Computed values

| compound | symmetry | system | functional | remark | result |
|---|---|---|---|---|---|
| nickel disilicide | - | open [112̄] step on the (111) surface, cubic fluorite, unreconstructed, terrace termination: full Si-Ni-Si layer, step height: one layer, vicinal plane: (597), terrace width: 13.3 Å, edge: second lowest in PBEsol energy at midpoint μ, least coordinated edge atom: Si (CN 5), Si excess over bulk and terraces: 1 per period | DFT-PBEsol | the same calculation in r2SCAN+rVV10 missed its lab check | step formation energy per period (chemical potentials midway between the pure elements' limits) 1174 meV; step formation energy per length (chemical potentials midway between the pure elements' limits) 177.9 meV/Å; step formation energy per period (Ni-rich, at pure Ni's chemical potential) 1513 meV; step formation energy per period (Si-rich, at pure Si's chemical potential) 836 meV |
| Ir | Fm-3m | step along [1-10] on the (110) surface, unreconstructed, one layer high, from the vicinal (7 7 -1) surface with terraces 13.4 Å wide | LDA on rescaled PBEsol geometries | the same calculation in r2SCAN+rVV10 missed its lab check; not converged with the slab's thickness or the k-mesh; the unreconstructed terrace may be unstable against steps | step formation energy per period -121 meV; step formation energy per length -44.7 meV/Å |
| tungsten | Im3̄m | [011̄] step (for a miscut toward (111)) on the (211) surface, obtained from the unreconstructed stepped (855) surface with single-layer steps and 11.8 Å terraces | DFT-PBEsol | the same calculation in r2SCAN+rVV10 missed its lab check; not converged with the slab's thickness or the k-mesh; depends on the convention for the terraces' area, here their perpendicular projection | step formation energy per period 444 meV; step formation energy per length 99.6 meV/Å |
| titanium nitride | Fm3̄m | type-B close-packed step edge with a triangular microfacet on the Ti-terminated (111) face, 1 ML step without reconstruction, from vicinal (553) (w_terrace = 11.2 Å), 2nd most stable step-edge termination at mid-range μ in PBEsol, CN_min = 2 (Ti), ΔN_N = −0.33 per period referenced to bulk and terraces | DFT-PBEsol | the same calculation in r2SCAN+rVV10 missed its lab check; the unreconstructed terrace may be unstable against steps | step formation energy per period (chemical potentials midway between the pure elements' limits) 835 meV; step formation energy per length (chemical potentials midway between the pure elements' limits) 280.4 meV/Å; step formation energy per period (Ti-rich, at pure Ti's chemical potential) 187 meV; step formation energy per period (N-rich, at pure N's chemical potential) 1483 meV |
| nickel | Fm3̄m | surface step with line direction [010] on the (100) plane, obtained from the unreconstructed stepped (701) surface with single-layer steps and 12.1 Å terraces | LDA on rescaled PBEsol geometries | the same calculation in r2SCAN+rVV10 missed its lab check | step formation energy per period 424 meV; step formation energy per length 123.9 meV/Å |
| platinum | Fm3̄m | open [112̄] step on the (111) surface, obtained from the unreconstructed stepped (132) surface with single-layer steps and 5.5 Å terraces | DFT-PBEsol | the same calculation in r2SCAN+rVV10 missed its lab check | step formation energy per period 896 meV; step formation energy per length 186.9 meV/Å |